## H-Si(111) surface with each top Si atom singly terminated, etch step (*Si)SiI3 + HI(g) → *SiH + SiI4(g) (HI breaking the last Si-Si back bond; once the site has reacted with 2 HI), 1.15 nm² cell
RPBE//r2SCAN+rVV10 results
remark: r2SCAN+rVV10 missed its lab check on barriers; a lower path may exist; may include the relief of strain in an etched pit; other bonds change too
reverse barrier (from the adsorbed products): 3.06 eV

## amorphous SiO2 with 4.1 OH per nm², etch step (*O)3Si(OH) + HF(g) → (*O)2SiF(OH) + *OH (HF breaking the Si-O back bond, with a neighbouring group of the surface as the proton's relay), at a site where one Si atom starts bonded to O at 1.60, O at 1.63, O at 1.64, O at 1.64 Å, 1.45 nm² cell
HSE06-D3(BJ)//r2SCAN+rVV10 results
remark: r2SCAN+rVV10 missed its lab check on barriers; a higher saddle may lie on the way; a lower path may exist; one patch of a glass that a learned potential made; one site of one small amorphous model; the saddle covers only a later part of the step; the saddle covers only part of the step; the surface is metastable, as it has a lower form
reverse barrier: 1.67 eV

## bare cubic TaN(100), distorted, reaction MoO2Cl* → MoO2* + Cl* (further dissociation; following MoO2Cl2 → MoO2Cl* + Cl*; the grafted Mo is bonded to one N and one Ta of the surface), 1.54 nm² cell
RPBE//r2SCAN+rVV10 results
remark: not checked against measurements; a higher saddle may lie on the way; its electronic state is in doubt; other bonds change too; the forward barrier counts from a state in which a bond has already changed; the ideal slab's distortion is peculiar to this cell; the saddle covers only a later part of the step; the saddle covers only part of the step; the saddle may be that of another motion; the starting surface has a lower form
reverse barrier: 0.29 eV

## Ge(111), with one H on each top Ge atom, etch step (*Ge)GeCl3 + Cl(g) → *Ge• + GeCl4(g) (Cl• breaking the last Ge-Ge back bond), 1.25 nm² cell
r2SCAN+rVV10 results
remark: this method missed its lab check on barriers; a barrierless path may exist; any barrier to the etchant's arrival is left out; its electronic state is in doubt; semilocal DFT tends to lower or remove radicals' barriers; the saddle covers only a later part of the step; the saddle covers only part of the step
reverse barrier (from the adsorbed products): 0.12 eV

## a Si dangling bond (backed by three O) near the interface of SiO2 on Si(001) (model 2), 2.6 Å into the amorphous SiO2 from interface 1, total charge 0, reaction: Si• + H2S → Si-SH + H
RPBE results
remark: one path at one site in one model; the bonds that change differ from those named; the released atom ends up bonded, not free; not checked against measurements
reverse barrier: 1.19 eV

## clean In₀.₅Ga₀.₅As(110) surface, etch step *InCl + HCl(g) → *InCl-Cl + H (on 1 As) (HCl splitting its H-Cl bond; once the site has reacted with 1 HCl), 1.46 nm² cell
rev-vdW-DF2//r2SCAN+rVV10 results
remark: not checked against measurements; a higher saddle may lie on the way; other bonds change too; the alloy is an ordered stand-in; the product isn't quite the equation's; the saddle covers only a later part of the step; the saddle covers only part of the step
reverse barrier: 0.55 eV

## a-Ta₂O₅ (4.7 OH/nm²), etch step *Ta + *OH + HCl(g) + H2O(g) → *Ta-Cl + H2O(g) + H2O(g) (HCl turning OH into H2O, with H2O as the proton's relay), at a site with one Ta that starts bonded to O at 1.90, O at 1.90, O at 1.90, O at 2.04, O at 2.09 and O at 2.10 Å, 1.27 nm² cell
r2SCAN+rVV10 results
remark: not checked against measurements; a higher saddle may lie on the way; one patch of a glass that a learned potential made; the saddle covers only a later part of the step; the saddle covers only part of the step; the surface is metastable, as it has a lower form
reverse barrier (from the adsorbed products): 0.10 eV

## bare (001)-oriented monoclinic ZrO₂ surface, etch step *OH + *OH → *O + H2O(g) (H2O forming from OH and a neighbouring OH; once the site has reacted with 2 HCl), 1.07 nm² cell
RPBE//r2SCAN+rVV10 results
remark: not checked against measurements; the initial surface may have a lower form; the product is barely a minimum; the surface is metastable, as it has a lower form
reverse barrier (from the adsorbed products): 0.04 eV